Simulation summary

At the TASK level, an O vacancy near the interface of SiO2 on the polar faces of 4H-SiC (3.4 Å into the amorphous SiO2 from interface 1, the Si face, (0001), of 4H-SiC against SiO2, at a site bonded to 2 Si) (remark: one site in one model; the same calculation in HSE06 missed its lab check) shows a thermodynamic charge-state transition energy (+2/0) measured from the valence band top of 4H-SiC of 0.31 eV.